{"formula": "anticotunnite Mg2Si", "case": "point defect Ag_Mg (12-fold site), sublattice concentration 1/16", "xc": "r2SCAN meta-GGA", "density of states within about 0.4 eV of the Fermi level [states/eV per atom]": 0.216}
{"formula": "Sr2InSn", "sg": "P21/m, No. 11", "xc": "MACE-MPA-0 (machine-learned potential)", "shear modulus (Hill average) [GPa]": 16.61, "Young's modulus (Hill average) [GPa]": 41.36, "Poisson's ratio (Hill average)": 0.245, "longitudinal speed of sound in a polycrystal [km/s]": 3.223, "transverse speed of sound in a polycrystal [km/s]": 1.872, "elastic Debye temperature [K]": 187.6}
{"formula": "LiFePb2O6", "sg": "R3, No. 146", "case": "point defect Li_Pb⁰ (site 1 of 2), vs. pure elements, 40 atoms/cell", "xc": "r2SCAN+rVV10", "remark": "doubtful: it includes the strain energy of another functional's geometry", "formation energy [eV]": -0.25}
{"formula": "Mo6PtAg", "sg": "Pm-3", "case": "neutral Pt vacancy, 32-atom cell, from the pure elements", "xc": "HSE06 hybrid DFT", "remark": "doubtful: it includes the strain energy of another functional's geometry", "formation energy [eV]": 4.04}
{"formula": "Sr3CaRu2O9", "sg": "P21/c", "case": "Ba substituting for Sr (site 3 of 3), 1 in 12", "xc": "r2SCAN+D3(BJ)", "remark": "not the ground state; doubtful: it includes the strain energy of another functional's geometry", "substitution energy [eV]": 0.10}
{"formula": "Ca6VO8", "sg": "Fm-3m", "xc": "PET-OMat-S (machine-learned potential)", "volume [Å³ per atom]": 14.2}
{"formula": "Rb2As2SSe3", "sg": "P1, No. 1", "xc": "sX-LDA", "calculated widest gap near the Fermi level [eV]": 1.925, "calculated gap between filled and empty levels [eV]": 1.925}
{"formula": "Zr2Pd3NiAl2", "sg": "P3m1, No. 156", "xc": "HISS", "calculated band gap [eV]": 0.00}
{"formula": "ZnP2", "sg": "Pna21, No. 33", "xc": "mBJ", "median energy of the optical transitions [eV]": 5.384}
{"formula": "Ba6IrO2", "sg": "C2/m, No. 12", "case": "point defect Sr_Ba (next to 3 O), sublattice concentration 1/18", "xc": "r2SCAN meta-GGA", "density of states within about 0.4 eV of the Fermi level [states/eV per atom]": 0.652}
{"formula": "BaSr4O5", "sg": "C2/m, No. 12", "xc": "DFT (PBEsol)", "remark": "without LO-TO splitting", "highest zone-center phonon [cm⁻¹]": 402}
{"formula": "Zn8N4HF3", "sg": "C222, No. 21", "xc": "r2SCAN meta-GGA", "remark": "doubtful", "hole mass (harmonic mean over directions) [m_e]": 0.918}